{"formula": "NbF5 adsorbed on Si-terminated NbSi2(10-12) precovered with 13.7 F per nm²", "case": "1.53 nm² cell", "xc": "rev-vdW-DF2", "remark": "the surface itself rearranges; an adsorbed state may be short-lived; it may split as it lands; may include a further rebuilding of the surface", "largest Nb-F bond length inside the adsorbate [Å]": 1.91}